Crystal & Symmetry & Case & Method & Remark & Result \\
\hline
interstitial-type O defect near the boundary of non-crystalline HfO2 on non-crystalline In2O3 & - & at a depth of 5.0 Å in amorphous In2O3 from interface 2, bonded to 2 In + 1 O for q = +2 and to 3 In for q = -2 & hybrid DFT (HSE06) & one site in one model; a metastable level; the glass itself may hold the carrier; the defect moves or rebonds away from this site; its depth differs with its charge; this method missed its lab check; includes rebonding & mass-weighted displacement ΔQ between the charge states (+2/+1) 9.2 amu^½ Å \\
rock salt Al0.67Sc0.33N with C on 2.08% of the anion sites and O on 2.08% of the anion sites & - & fully relaxed Al32Sc16CN46O supercell, one special quasi-random structure & HSE06 on r2SCAN+rVV10 geometries & not checked against measurements & highest filled level relative to the wurtzite phase's (aligned at the anions) 0.50 eV; lowest empty level relative to the wurtzite phase's (aligned at the anions) -0.83 eV \\
vapor-phase ligand metathesis of MoO2Cl2 with SiF4 giving MoO2ClF and SiClF3 & - & - & transition-state theory with Eckart tunneling on ωB97M-V//ωB97X-D3(BJ) & not checked against measurements & log10 of the reaction probability per collision (100 °C, high-pressure limit) -19.2; log10 of the reaction probability per collision (200 °C, high-pressure limit) -16.2; log10 of the reaction probability per collision (300 °C, high-pressure limit) -14.3; log10 of the reaction probability per collision (400 °C, high-pressure limit) -12.9 \\
adsorbed layer of 1,3-C6H8 on Rh(100) & - & 1.16 nm² cell, chd: 1,3-cyclohexadiene & rev-vdW-DF2 & not checked against measurements; at best metastable in rev-vdW-DF2; a forced packing, past saturation & mean adsorption energy per adsorbate (negative if bound) (5.2 per nm²) -0.29 eV \\
amorphous SiO2 with 4.1 F per nm² & - & etch step (*O)3SiF + CF4(g) → (*O)2SiF2 + *OCF3 (CF4 breaking the Si-O back bond), at the Si that starts bonded to F at 1.56, O at 1.61, O at 1.62 and O at 1.64 Å, whose 1.64 Å bond breaks, 1.45 nm² cell & r2SCAN+rVV10 & one patch of a glass that a learned potential made; one site of one small amorphous model; the surface is metastable, as it has a lower form & zero-point correction to the activation barrier (from the adsorbed state) -0.02 eV; zero-point correction to the transition-state energy (relative to the separated reactants) -0.01 eV; zero-point correction to the adsorption energy before reaction 0.02 eV; zero-point correction to the reaction energy (from the separated reactants to the product) 0.01 eV \\
initially clean Si(100)-p(2×2) (asymmetric dimers) with 10.2 Cl/nm² added & - & recoil ejection of Cl from the surface, single trajectory, topmost Cl bonded to 1 surface Si atom and given 3.683 eV of kinetic energy along the outward normal, 1.18 nm² supercell, T = 0 K & r2SCAN molecular dynamics & - & angle of its flight from the normal (as the Cl3Si comes clear) 36 degrees; kinetic energy of its lateral motion (as the Cl3Si comes clear) 0.08 eV; kinetic energy of its rotation and vibration (as the Cl3Si comes clear) 0.54 eV; kinetic energy of the slab (as the Cl3Si comes clear) 0.23 eV; largest displacement in the slab (as the Cl3Si comes clear) 0.25 Å \\
Zr on Si's site near the interface of Hf0.5Zr0.5O2/SiO2 on Si(001) & - & 0.8 Å into a-SiO2 from interface 3, where SiO2 meets Hf0.5Zr0.5O2 (second interface), site with 4 bonds to O & DFT (r2SCAN) & one site in one model; shallow levels aren't counted & stable charge across the gap of Si 0.00 e \\
amorphous In-Ga-Zn oxide (In:Ga:Zn = 4:1:1) & - & 15 O atoms (those within 4 Å of the defect) at an O vacancy holding one H (charge -1; as H on metal; the missing O was bonded to 4 In; nearest metals In at 1.8 Å, In at 2.1 Å, In at 2.5 Å, In at 2.5 Å and Ga at 3.4 Å) & DFT (r2SCAN) & not checked against measurements; a learned potential made the glass; it may ionize in a larger cell; metals trap two of the electrons, and in HSE06 such forms are almost never as stable as charge +1; without the cell's charged background, about 0.2 eV higher per unit of positive charge & mean initial-state O 1s binding-energy shift (relative to the same atoms without the defect) 0.00 eV \\
TaN & P-62m & Fe migration by the vacancy mechanism, on Ta's site, paired with a vacancy of Ta & optB86b-vdW on r2SCAN geometries & not checked against measurements; may not be converged with the cell's size & solute-vacancy binding energy (positive if they attract) -0.23 eV \\
amorphous In-Zn oxide (In:Zn = 1:2) & - & O atom (bonded to 2 In and 2 Zn at 1.94 to 2.34 Å), defect-free, quenched sample 6 & DFT (r2SCAN) & such values missed their lab check; a learned potential made the glass & quadrupole coupling C_Q of ¹⁷O -2.10 MHz; field-gradient asymmetry η 0.65 \\
ZrO2 (amorphous) & - & reaction Zr-O + H2S → Zr-SH + H-O of one molecule with one Zr-O bond, min. found across such bonds & rev-vdW-DF2 on r2SCAN+rVV10 geometries & barely checked against measurements; a learned potential made the glass; probably about 0.2 eV too low, to judge by coupled cluster on molecules; the search is unsure in glasses with a metal; the molecule may have easier ways to react; the attacked bond doesn't fully break & transition-state energy (relative to the free gas and the empty glass) 1.06 eV \\
fluorinated bixbyite In2O3(111), with 3.4 F per nm² & - & reaction In* + 3 F* + 3 SiI4(g) → In vacancy + InI3(g) + 3 SiFI3(g) at a top In atom (originally bonded to 3 O and 3 F), 1.78 nm² cell & HSE06-D3(BJ)//r2SCAN+rVV10 & r2SCAN+rVV10 missed its lab check on which materials etch & overall reaction energy per atom removed 1.78 eV \\
H interstitial in 4:1:1 (In:Ga:Sn) amorphous In-Ga-Sn oxide & - & 155-atom supercell, sample 2 & DD-PBE0 & a learned potential made the glass; not checked against measurements & transition level below conduction band (+1/-1, between each charge's most stable site, counting only the hydride at -1) -0.80 eV; transition level below conduction band (+1/-1, between each charge's most stable site) -0.20 eV \\
amorphous ternary oxide containing gallium and zinc in a mole ratio of 5 to 1 & - & O atom (bonded to 2 Ga and 1 Zn; 2.84 Å from the defect) at an O vacancy (charge 0; the missing O was bonded to 3 Ga; nearest metals Ga at 1.5 Å, Ga at 1.6 Å, Ga at 2.3 Å, Ga at 3.4 Å and Ga at 3.4 Å) & DFT (r2SCAN) & such values missed their lab check; a learned potential made the glass & quadrupole coupling C_Q of ¹⁷O 5.07 MHz; field-gradient asymmetry η 0.20 \\
aqueous [As(C3H3O4)2(OH)4]⁻ ion & - & octahedral, singlet, ligand bound by 2 carboxyl O, protonated at carboxyl O ×2; ligand, in any protonation state: malonate & ωB97M-V/SMD//B3LYP-D4 with 12 explicit outer waters & - & total intrinsic atomic orbital charge on the outer waters -0.23 e \\
OZn & - & silver-silicon pair (AgZn–SiZn), minimum-energy configuration at every charge state & hybrid DFT (HSE06) & not checked against measurements & lowest principal value of the elastic dipole (positive if it expands the crystal) (charge +2, Fermi level at the valence band top) 1.6 eV; middle principal value of the elastic dipole (positive if it expands the crystal) (charge +2, Fermi level at the valence band top) 7.3 eV; highest principal value of the elastic dipole (positive if it expands the crystal) (charge +2, Fermi level at the valence band top) 10.7 eV \\